* HfO2 [Pca21], C on O's site next to Si on Hf's site, charge +1, spin 1/2, on the O site with 4 Hf at a mean 2.18 Å, about C1 symmetry, nucleus: Hf with 7 O at 2.03 to 2.27 Å, 3.47 Å from the atom with the most spin: DFT-HSE06 (remark: the electron may be partly the host's own; the isotropic part lacks core polarization) A_iso(¹⁷⁷Hf) 14.7 MHz, dipolar ¹⁷⁷Hf hyperfine coupling constant T (A∥ = a_iso + 2T) 1.14 MHz